Formula  Space group  Functional  Result
KMnH3  Pm-3m  r²SCAN  theoretical smallest direct band-gap energy Eg,dir 2.31 eV
RbSc2O3F  P21/m  r²SCAN+rVV10  bulk modulus 68 GPa